## KNa2VSe4 (I-42m), (100) surface, 3.7 Å film
DFT (PBEsol) results
electron affinity (EA): 4.07 eV

## BaGaSnH (P3m1), (11-20) surface, 11.3 Å film
r2SCAN meta-GGA results
electron affinity (EA): 3.27 eV

## monoclinic ordered PtSe₁.₄Te₀.₆ (Cm, monoclinic), atomically thin sheet, layer number N = 1
r2SCAN+D3(BJ) results
remark: doubtful
electron affinity (EA): 4.64 eV

## orthorhombic Cs₂AgCuO₄ (Amm2, orthorhombic), (010) surface, film thickness 10.4 Å
DFT (PBEsol) results
electron affinity (EA): 2.88 eV

## SrO2 (Cmcm), (100) surface, 5.2 Å film
DFT-LDA results
electron affinity (EA): 0.63 eV

## Cs2MnCl6 (Fm-3m), (110) surface, 3.6 Å film
WC results
electron affinity (EA): 4.64 eV

## rhombohedral AlBiS₂ (R3̄m, rhombohedral), (112̄0) surface, film thickness 7.0 Å
DFT (PBEsol) results
electron affinity (EA): 4.31 eV

## trigonal LaHfSbO₆ (P312, trigonal), (112̄0) surface, film thickness 5.4 Å
r2SCAN meta-GGA results
electron affinity (EA): 3.88 eV